formula & space group & system & functional & remark & ΔE_sub [eV] \\
\hline
cubic Ir-Al compound Ir7Al & Fm-3m & mercury substitutional on aluminum, site fraction 1/4 & PBEsol+SOC & - & 3.3 \\
tetragonal TaPd6Te (tantalum palladium telluride) & P4/mmm & copper substitutional on palladium (next to 8 Pd and 4 Ta), site fraction 1/24 & r2SCAN+rVV10 & doubtful: it includes the strain energy of another functional's geometry & 0.4 \\
AlB2-type YB2 & P6/mmm & Ta substituting for Y, 1 in 8 & MACE-MPA-0 (machine-learned potential) & - & -0.4 \\
monoclinic PbSnSSe & Cm & arsenic substitutional on sulfur (site 1 of 2), site fraction 1/9 & MACE-MPA-0 (machine-learned potential) & - & 1.0 \\
triclinic Nb2Sn3S6Se4 & P1 & tantalum substitutional on tin (next to 4 S and 2 Se), site fraction 1/6 & DFT (LDA) & doubtful: it includes the strain energy of another functional's geometry & -1.6 \\
monoclinic Hf4AlGe7 (hafnium aluminum germanide) & C2 & silicon substitutional on aluminum, site fraction 1/4 & hybrid DFT (HSE06) & - & 0.2 \\
tetragonal Ti2SiAs3 & P-4m2 & tantalum substitutional on titanium, site fraction 1/8 & DFT (r2SCAN) & - & 0.6 \\
Mg5P8 & C2/m & Na substituting for Mg (site 3 of 3), 1 in 20 & hybrid DFT (HSE06) & doubtful: it includes the strain energy of another functional's geometry & 1.6 \\